First-principles data

When the lithium platinum germanide Li₃Pt₄Ge (Cmmm) (spin-orbit: if heavy) is calculated with Ziman's formula (on r2SCAN's electron-phonon coupling, with PBEsol's spin-orbit correction), the rise of the phonon-limited resistivity with temperature at 300 K in r2SCAN, with any correction for spin-orbit coupling is 0.364 % per K. When intermetallic LiAu₇ (Fm3̄m) (spin-orbit: if heavy) is calculated with Ziman's formula (on r2SCAN's electron-phonon coupling, with PBEsol's spin-orbit correction), the rise of the phonon-limited resistivity with temperature at 300 K in r2SCAN, with any correction for spin-orbit coupling is 0.342 % per K. We ran Ziman's formula (on r2SCAN's electron-phonon coupling, with PBEsol's spin-orbit correction) on HfSiAs (P4/nmm) (spin-orbit: if heavy) and found that its rise of the phonon-limited resistivity with temperature at 300 K in r2SCAN, with any correction for spin-orbit coupling is 0.376 % per K. We ran Ziman's formula (on r2SCAN's electron-phonon coupling, with PBEsol's spin-orbit correction) on the lutetium tin oxide Lu₅Sn₃O (P6₃/mcm) (spin-orbit: if heavy) and found that its rise of the phonon-limited resistivity with temperature at 300 K in r2SCAN, with any correction for spin-orbit coupling is 0.348 % per K. When Sc3Hf2TaB12 (P6/mmm) (spin-orbit: if heavy) is calculated with Ziman's formula (on r2SCAN's electron-phonon coupling, with PBEsol's spin-orbit correction), the rise of the phonon-limited resistivity with temperature at 300 K in r2SCAN, with any correction for spin-orbit coupling is 0.534 % per K. When Zr6Bi2P (P-62m) is calculated with Ziman's formula (on r2SCAN's electron-phonon coupling, with PBEsol's spin-orbit correction), the rise of the phonon-limited resistivity with temperature at 300 K in r2SCAN, with any correction for spin-orbit coupling is 0.359 % per K. We ran Ziman's formula (on r2SCAN's electron-phonon coupling, with PBEsol's spin-orbit correction) on the bismuth hafnium sulfide BiHf₄S₃ (P6̄m2) (spin-orbit: if heavy) and found that its rise of the phonon-limited resistivity with temperature at 300 K in r2SCAN, with any correction for spin-orbit coupling is 0.349 % per K. When the hafnium ruthenium copper antimonide Hf₄Ru₃CuSb₄ (P4̄3m) (spin-orbit: if heavy) is calculated with Ziman's formula (on r2SCAN's electron-phonon coupling, with PBEsol's spin-orbit correction), the rise of the phonon-limited resistivity with temperature at 300 K in r2SCAN, with any correction for spin-orbit coupling is 0.363 % per K. When ScLuSbAs (R3m) (spin-orbit: if heavy) is calculated with Ziman's formula (on r2SCAN's electron-phonon coupling, with PBEsol's spin-orbit correction), the rise of the phonon-limited resistivity with temperature at 300 K in r2SCAN, with any correction for spin-orbit coupling is 0.369 % per K. When In₃ScLiRbTe₆ (R3m) (spin-orbit: if heavy) is calculated with Ziman's formula (on r2SCAN's electron-phonon coupling, with PBEsol's spin-orbit correction), the rise of the phonon-limited resistivity with temperature at 300 K in r2SCAN, with any correction for spin-orbit coupling is 0.342 % per K. We ran Ziman's formula (on r2SCAN's electron-phonon coupling, with PBEsol's spin-orbit correction) on the magnesium hafnium boride Mg₂HfB₆ (P6/mmm) (spin-orbit: if heavy) and found that its rise of the phonon-limited resistivity with temperature at 300 K in r2SCAN, with any correction for spin-orbit coupling is 0.582 % per K. We ran Ziman's formula (on r2SCAN's electron-phonon coupling, with PBEsol's spin-orbit correction) on the lutetium nickel silicide LuNiSi₃ (Cmmm) (spin-orbit: if heavy) and found that its rise of the phonon-limited resistivity with temperature at 300 K in r2SCAN, with any correction for spin-orbit coupling is 0.376 % per K. When Sc₅Sb₄Se (I4/m) (spin-orbit: if heavy) is calculated with Ziman's formula (on r2SCAN's electron-phonon coupling, with PBEsol's spin-orbit correction), the rise of the phonon-limited resistivity with temperature at 300 K in r2SCAN, with any correction for spin-orbit coupling is 0.370 % per K. We ran Ziman's formula (on r2SCAN's electron-phonon coupling, with PBEsol's spin-orbit correction) on intermetallic Sc₈Tc₄Cu₃Au (Pm3̄m) (spin-orbit: if heavy) and found that its rise of the phonon-limited resistivity with temperature at 300 K in r2SCAN, with any correction for spin-orbit coupling is 0.373 % per K. When the hafnium indium gallium carbide Hf₄InGaC₂ (R3m) is calculated with Ziman's formula (on r2SCAN's electron-phonon coupling, with PBEsol's spin-orbit correction), the rise of the phonon-limited resistivity with temperature at 300 K in r2SCAN, with any correction for spin-orbit coupling is 0.346 % per K. We ran Ziman's formula (on r2SCAN's electron-phonon coupling, with PBEsol's spin-orbit correction) on intermetallic Pd₅Ag₃Au₄ (P4̄m2) (spin-orbit: if heavy) and found that its rise of the phonon-limited resistivity with temperature at 300 K in r2SCAN, with any correction for spin-orbit coupling is 0.351 % per K.